Calculated properties

Formula & Space group & Case & Theory & Remark & Result \\
\hline
cubic GaAs & - & (V_Ga + N_As) complex, charge -1, spin 1, about Cs symmetry, nucleus: As with 3 Ga at 2.44 to 2.46 Å, with the most spin, mean of 2 alike & PBEsol on HSE06 geometries & - & ⁷⁵As nuclear quadrupole coupling constant 26.7 MHz; ∫(ρ↑ − ρ↓) dV over the atom's Voronoi cell 0.302 electrons \\
4H-SiC & P63mc & As on Si's site next to N on C's site, 4H polytype, charge +1, spin 1/2, on the hexagonal site of C and the quasi-cubic site of Si, about Cs symmetry, nucleus: As with 3 C at 1.92 Å, part of the defect and with the most spin & DD-PBE0 on HSE06 geometries & - & ⁷⁵As nuclear quadrupole coupling constant -23.3 MHz; ∫(ρ↑ − ρ↓) dV over the atom's Voronoi cell 0.372 electrons \\
quartz (SiO2) & P3_221 & (C_Si + As_Si) complex, charge 0, spin 1/2, about C1 symmetry, nucleus: As with 4 O at 1.73 to 1.90 Å, part of the defect and with the most spin & HSE06 hybrid DFT & this charge is never the stable one & ⁷⁵As nuclear quadrupole coupling constant -92.5 MHz; quadrupole asymmetry parameter 0.16; ∫(ρ↑ − ρ↓) dV over the atom's Voronoi cell 0.379 electrons; atomic s spin population ρ_s (PAW sphere) 0.158 electrons; p-orbital spin population in the atom's PAW sphere 0.087 electrons; N_d↑ − N_d↓ in the atom's PAW sphere 0.012 electrons \\
wurtzite AlN & P6_3mc & As_Al center, charge +1, spin 1/2, about Cs symmetry, nucleus: As with 4 N at 1.92 to 2.04 Å, part of the defect, 2.04 Å from the atom with the most spin & r2SCAN on HSE06 geometries & this charge is never the stable one; the sign means little, as η is near 1 & ⁷⁵As nuclear quadrupole coupling constant -12.4 MHz \\